DFT results

a (111)-oriented Co3Cu surface (Pm-3m) (film thickness 8.2 Å) was studied in GGA-PBE, where its net spin moment equals 1.31 μB per atom.
Within GGA-PBE, a (111)-oriented fluorite-type nickel disilicide surface (film thickness 15.7 Å) is found to have a vacuum work function of 4.60 eV. Experiment gives NiSi2 (Fm-3m) a work function of 5.03 eV.